{"formula": "Ir3Ge4", "sg": "Pnma", "xc": "r2SCAN", "magnetic moment per atom [μ_B/atom]": 0.0}
{"formula": "Sb4Te3Se3", "sg": "Cm", "xc": "optB86b-vdW", "magnetic moment per atom [μ_B/atom]": 0.0}
{"formula": "VHgAgO₄", "sg": "#5", "xc": "r2SCAN", "magnetic moment per atom [μ_B/atom]": 0.0}
{"formula": "Pb₂Cd₃Hg", "sg": "#166", "xc": "r2SCAN", "mean atomic volume [Å³/atom]": 25}